Computed values

| compound | space group | system | theory | formation energy from the elements [eV/atom] |
|---|---|---|---|---|
| NiMnRh2O6 | R3 | - | r2SCAN+U | -1.29 |
| monoclinic ZrPbTl2Se4 | C2/c | - | r2SCAN+rVV10 | -0.97 |
| orthorhombic In2AgLiTe4 | P2221 | - | DFT-r2SCAN | -0.58 |
| hexagonal NiWZr2Si2 | P-62m | - | DFT-r2SCAN | -0.69 |
| triclinic BaLiP7 | P-1 | - | DFT-r2SCAN | -0.51 |
| tetragonal GaRh2Fe5 | I-4m2 | - | DFT-r2SCAN | -0.23 |
| tetragonal NaBS2O8 | I-4 | - | DFT-r2SCAN | -1.73 |
| monoclinic Cd3AgCsTe4 | Cm | nonmagnetic calculation | r2SCAN+rVV10 | -0.57 |
| RbFeSe2 | I-42d | - | r2SCAN+rVV10 | -0.84 |
| TiTa4SiC4 | P63mc | - | DFT-PBE | -0.64 |
| orthorhombic SrNaSb | Pnma | - | DFT-PBE | -0.84 |
| tetragonal Gd5Ba2H12 | I4/mmm | - | DFT-r2SCAN | -0.65 |